Calculated properties

With B3LYP-D4/C-PCM, we obtain for the fourth transition state in the aqueous cleavage of the Si-N bond of Si(SiH3)(NH2)2-NHSiH3 (a cluster model of silicon-rich nitride) by HF with H3O⁺ (3 further explicit waters, etchant at 1 mol/L, its parts already together, associative path; at this point: 2 H transfers) a Si–N distance to the leaving group of 1.866 Å and a magnitude of the imaginary frequency ν‡ of 628 cm-1.

Calculations on the Si(OH)3-NHSi(CH3)3 cluster model of SiCN in the second intermediate state of silicon–nitrogen bond scission by OH⁻ in water (3 further explicit waters, etchant at 1 mol/L, associative path; at this point: adduct) with B3LYP-D4/C-PCM yield a Si–N distance to the leaving group of 2.036 Å.